Computed values

## InRuO4 (P21/c)
DFT (r2SCAN) results
volumetric mass density: 6.68 g/cm^3
decomposition energy ΔEd (compound minus competing phases): 19 meV/atom
atomization energy per atom: 4.70 eV atom⁻¹